Computed values

crystal & space group & theory & compression modulus [GPa] & lab value \\
\hline
monoclinic PdKSbO$_5$ & C2/m, monoclinic & r2SCAN+rVV10 & 63 & - \\
GdScAu2 & Fm-3m & DFT-r2SCAN & 99 & - \\
KEu2Mg4Ge4 & Immm & DFT-r2SCAN & 45 & - \\
hexagonal TaTbB$_4$ & P6/mmm, hexagonal & DFT-PBE & 227 & - \\
hexagonal Re$_3$CrHf$_2$ & P6$_3$/mmc, hexagonal & DFT-PBE & 244 & - \\
orthorhombic FeVB$_2$ & Pmc2$_1$, orthorhombic & DFT-r2SCAN & 253 & - \\
monoclinic HgK$_2$IBr$_3$ & P2$_1$, monoclinic & r2SCAN+rVV10 & 12 & - \\
TiGeSb & P4/nmm & DFT-r2SCAN & 107 & - \\
tetragonal CuOs$_5$Ta$_2$B$_2$ & P4/mbm, tetragonal & DFT-PBE & 303 & - \\
hexagonal Pd$_3$Rh$_3$SbAs$_2$ & P-62m, hexagonal & DFT-r2SCAN & 174 & - \\
monoclinic AuPtLa & C2/m, monoclinic & r2SCAN+rVV10 & 109 & - \\
tetragonal VNb$_7$Ti$_2$ & P4mm, tetragonal & DFT-PBE & 153 & - \\
hexagonal AlNiGd & P-62m, hexagonal & DFT-r2SCAN & 94 & - \\
LaCuS2 & P21/c & DFT-r2SCAN & 71 & - \\
monoclinic ordered CoTe$_{0.5}$Se$_{1.5}$ & P2$_1$, monoclinic & DFT-r2SCAN & 79 & - \\
orthorhombic Be$_3$Ti$_4$Si$_3$ & Pmmm, orthorhombic & DFT-r2SCAN & 142 & - \\
orthorhombic W$_2$VCP & Cmcm, orthorhombic & DFT-r2SCAN & 257 & - \\
hexagonal Be$_3$Os$_2$Lu & P6/mmm, hexagonal & DFT-r2SCAN & 175 & - \\
tetragonal Os$_4$Ti$_2$GeAs & P4/mmm, tetragonal & DFT-r2SCAN & 252 & - \\
NaIn5Se4S4 & F-43m & r2SCAN+rVV10 & 61 & - \\
Be4B & P4/nmm & DFT-r2SCAN & 141 & bulk modulus 132 GPa (ceramic, contains BeO and BeB2 impurities, some porosity) \\
orthorhombic OsScSi & Pnma, orthorhombic & DFT-r2SCAN & 180 & - \\
YZrTaO6 & C2/c & DFT-r2SCAN & 130 & - \\
monoclinic GaMn$_3$Ti$_2$ & C2/m, monoclinic & DFT-r2SCAN & 91 & - \\
orthorhombic AgBaO$_2$Cl & Cmcm, orthorhombic & r2SCAN+rVV10 & 41 & - \\
rhombohedral Be$_4$ZrY$_2$S & R-3m, rhombohedral & DFT-r2SCAN & 96 & - \\
tetragonal ordered CuI$_{0.5}$Br$_{0.5}$ & I-42d, tetragonal & r2SCAN+rVV10 & 50 & - \\
calcium carbonate-IIIb & - & DFT-r2SCAN & 67 & CaCO3 (calcite, R-3c): bulk modulus 73.3 GPa (298 K, adiabatic, isotropic average) \\
trigonal CuNi$_3$As$_2$Se$_2$ & P-3m1, trigonal & DFT-r2SCAN & 124 & - \\
hexagonal BeCu$_4$Sc & P-6m2, hexagonal & DFT-r2SCAN & 130 & - \\
KAu2Zn3 & P6/mmm & DFT-r2SCAN & 61 & - \\
Y3Fe2Al3O12 & Ia-3d & r2SCAN+U & 178 & - \\